r2SCAN meta-GGA predicts that C_O with added H near the a-SiO$_2$/a-InGaZnO$_4$ interface (d$_{int}$ = 1.2 Å (in a-SiO$_2$, from interface #1)) (remark: one site in one model; includes a wider rearrangement of the stack; an unsure charge correction; not checked against measurements) has an energy to release H to an interstitial site 4.1 Å into amorphous SiO$_2$, Fermi level at the CBM of amorphous InGaZnO$_4$ of 0.73 eV.